DFT results

1. single Cr atom adsorbed on clean AlN(10-10): r²SCAN+rVV10 shortest adatom–N bond length at the global-minimum site 1.96 Å, Δz from the clean surface's topmost atom, at the most stable binding site 1.75 Å, Bader charge at the most stable site 0.34 e, unsigned Hirshfeld spin moment of the adatom in its ground-state adsorption site 4.15 Bohr magnetons